the gas-phase reaction [Zn(nPr)2]2 → 2 Zn(nPr)2 was studied in ωB97M(2)//PBE0-D3(BJ) (remark: not checked against measurements; the dimer is a loose pair), where its ΔH_diss(298 K) equals 27.2 kJ mol⁻¹.